Computed values

| Crystal | Case | Method | Remark | ¹⁷O C_Q [MHz] |
|---|---|---|---|---|
| reduced-density amorphous InGaZnO4 (ρ = 4.75 g cm⁻³) | O atom (bonded to 1 In, 1 Ga and 1 Zn; 2.98 Å from the defect) at an O vacancy holding one H (charge +1; as H on metal; the missing O was bonded to 1 In and 3 Zn; nearest metals Zn at 1.9 Å, In at 1.9 Å, Zn at 2.0 Å, Zn at 3.1 Å and Zn at 3.2 Å) | LAK on r²SCAN geometries | such values missed their lab check; a learned potential made the glass | 4.24 |